Calculated properties

- Ag$_{6}$CdGa in No. 123: HSE06 bulk modulus 84 GPa
- CoPdSi$_{2}$ in No. 4: MACE-MPA-0 (machine-learned potential) bulk modulus 197 GPa
- CsNa$_{2}$BiSe$_{4}$ in No. 121: r2SCAN bulk modulus 18 GPa
- NbCo$_{4}$Al in No. 216: r2SCAN bulk modulus 240 GPa
- PbMg$_{5}$Se$_{6}$ in No. 12: PBEsol bulk modulus 62 GPa
- Sn$_{3}$SeTe$_{2}$ in No. 164: rev-vdW-DF2 (remark: doubtful: differences from other cells or methods may come from unequal k-meshes, smearings or other settings) bulk modulus 45 GPa
- NiZnC$_{6}$N$_{6}$ in No. 225: PBEsol bulk modulus 57 GPa
- CdSnO$_{3}$ in No. 167: SevenNet-0+D3(BJ) (machine-learned potential) bulk modulus 165 GPa [expt.: CdSnO3 (phase not stated): bulk modulus 185 GPa]
- Ba$_{3}$ScAlO$_{6}$ in No. 65: SevenNet-l3i5 (machine-learned potential) bulk modulus 96 GPa
- Pd: r2SCAN bulk modulus 184 GPa [expt.: bulk modulus 189 GPa (fcc, 293 K, adiabatic)]
- MgCdBe$_{2}$Se$_{4}$ in No. 156: HSE06 bulk modulus 61 GPa
- KScSeTe in No. 160: PET-MAD-S 1.6 (machine-learned potential) bulk modulus 29 GPa
- KBaSb in No. 216: PBEsol bulk modulus 21 GPa
- Ca$_{2}$Ag$_{3}$Ga in No. 166: HSE06 bulk modulus 53 GPa
- Fe$_{2}$PtPd in No. 47: EAM (force field) bulk modulus 187 GPa
- Hf2PtS6 in P-3m1: PET-OMat-S+D3(BJ) (machine-learned potential) bulk modulus 46 GPa
- Ca$_{2}$LaPt$_{2}$PdGa$_{3}$ in No. 38: PBEsol bulk modulus 73 GPa
- TiTa$_{2}$Nb$_{6}$ in No. 162: SevenNet-0 (machine-learned potential) bulk modulus 159 GPa
- VPd5Si in P4/mmm, on the lattice of TiPd5Si: r2SCAN bulk modulus 177 GPa
- Ca$_{2}$BiSbO$_{6}$ in No. 12: SevenNet-l3i5 (machine-learned potential) bulk modulus 128 GPa
- Co$_{7}$Ni in No. 225: PBEsol bulk modulus 232 GPa
- B2 MgY in No. 221: HSE06 bulk modulus 44 GPa [expt.: bulk modulus 42 GPa (Voigt average from measured stiffnesses)]
- La$_{4}$ZnAg$_{5}$ in No. 38: PBEsol bulk modulus 55 GPa
- Ge$_{3}$Sn$_{2}$Se$_{2}$Te$_{3}$ in No. 12: PET-OMat-S (machine-learned potential) bulk modulus 41 GPa